First-principles data

When F6 Ge1 Hg3 S2 in P-3m1 is calculated with hybrid DFT (HSE06), the calculated bandgap is 4.2 eV.
When Ag3 Ge1 P7 in P21/m is calculated with hybrid DFT (HSE06), the calculated bandgap is 0.8 eV.
When O5 Si2 Sr1 in Cmce is calculated with GW (G0W0 from r²SCAN), the calculated bandgap is 7.7 eV.
We ran hybrid DFT (HSE06) on Au1 K1 O2 Rb2 in Pnnm and found that its calculated bandgap is 3.1 eV.
When Al2 O5 V1 in Cmcm is calculated with hybrid DFT (HSE06), the calculated bandgap is 2.2 eV.
We ran hybrid DFT (HSE06) on Ba2 Ce1 O6 Ti1 in C2/m and found that its calculated bandgap is 4.0 eV.
When Br8 Mn2 Rb1 Tl1 in P-3 is calculated with hybrid DFT (HSE06), the calculated bandgap is 1.7 eV.
We ran r²SCAN+U on Li6Mn5SbO12 in C2 and found that its calculated bandgap is 0.8 eV.
We ran hybrid DFT (HSE06) on Ga4 Se7 Sr1 in Pmn21 and found that its calculated bandgap is 2.8 eV.
When Cl5 Cs1 Ge2 in I4/mcm is calculated with hybrid DFT (HSE06), the calculated bandgap is 3.6 eV.
We ran DFT (r2SCAN) on Ce5Cr2S12 in C2/m and found that its calculated bandgap is 0.0 eV.
When In1 O1 Rb3 S2 in C2/m is calculated with hybrid DFT (HSE06), the calculated bandgap is 3.1 eV.
We ran hybrid DFT (HSE06) on Cu4 Hf3 Si4 in Immm and found that its calculated bandgap is 0.0 eV.
We ran hybrid DFT (HSE06) on Hg1 La2 O8 Os1 in C2/m and found that its calculated bandgap is 1.9 eV.
We ran DFT (r2SCAN) on Al1 S4 Sc1 Zn1 in Imma and found that its calculated bandgap is 1.4 eV.
We ran DFT (r2SCAN) on Ag1 Pt5 Zn6 in Cmmm and found that its calculated bandgap is 0.0 eV.
When NiTa2O6 in Pbcn is calculated with hybrid DFT (HSE06), the calculated bandgap is 4.7 eV.
We ran DFT (r2SCAN) on F6 K1 Sc1 Zn1 in Imma and found that its calculated bandgap is 5.3 eV.
We ran DFT (r2SCAN) on P2 Pd4 Y1 in Pnma and found that its calculated bandgap is 0.0 eV.
We ran hybrid DFT (HSE06) on Cu1 La1 Se3 Sr1 in Cmcm and found that its calculated bandgap is 2.0 eV.
When Na2 O7 Sr1 Ta2 in I4/mmm is calculated with DFT (r2SCAN), the calculated bandgap is 2.6 eV.
We ran hybrid DFT (HSE06) on Cs1 F6 Pu2 in C2/m and found that its calculated bandgap is 0.2 eV.
We ran hybrid DFT (HSE06) on F6 Ga2 Hf1 in P-3m1 and found that its calculated bandgap is 2.5 eV.
We ran hybrid DFT (HSE06) on Mg3 Ru2 Sn3 Zn1 in P-62m and found that its calculated bandgap is 0.0 eV.
We ran r²SCAN+U on Co2 Cr1 F8 Na1 in Cmmm and found that its calculated bandgap is 3.0 eV.
When Cl1 K1 O2 S1 in P21 is calculated with DFT (r2SCAN), the calculated bandgap is 3.5 eV.
We ran DFT (r2SCAN) on Ge1 Mo1 Y1 in Pnma and found that its calculated bandgap is 0.0 eV.
When Ag1 Br6 K2 Tl3 in C2/m is calculated with hybrid DFT (HSE06), the calculated bandgap is 3.5 eV.
When TlGeON in Pca21 is calculated with r²SCAN+rVV10, the calculated bandgap is 3.0 eV.
When Mn3 Si5 in P-4n2 is calculated with hybrid DFT (HSE06), the calculated bandgap is 0.0 eV.
We ran DFT (r2SCAN) on Co2 Gd3 Ge4 in C2/m and found that its calculated bandgap is 0.0 eV.
We ran r²SCAN+U on CdFe3(CO3)4 in P1 and found that its calculated bandgap is 2.6 eV.